Computed values

| formula | symmetry | theory | remark | net magnetization [μ_B/atom] |
|---|---|---|---|---|
| Y2Ir2Ga | #71 | r²SCAN | - | 0.0 |
| Sr2AgO2Br | R-3m | r2SCAN+rVV10 | - | 0.0 |
| Zn16S15Cl | #217 | r²SCAN | - | 0.0 |
| YSiI | P-3m1 | r2SCAN+rVV10 | - | 0.0 |
| inverse perovskite Ba3PbO | #221 | r2SCAN+rVV10 | - | 0.0 |
| InP (indium monophosphide) | - | HSE06+D3 | - | 0.0 |
| orthorhombic osmium diboride | - | r2SCAN+rVV10 | - | 0.0 |
| Mg26CoO27 | #225 | r²SCAN | the magnetic order is undecided | 0.1 |
| Sc2Au | #62 | LDA | - | 0.0 |
| Zn16TeS15 | I-43m | r²SCAN | - | 0.0 |
| ZrAu2Zn | #225 | r2SCAN+rVV10 | - | 0.0 |
| La2SbTe | P4/mmm | r2SCAN+rVV10 | - | 0.0 |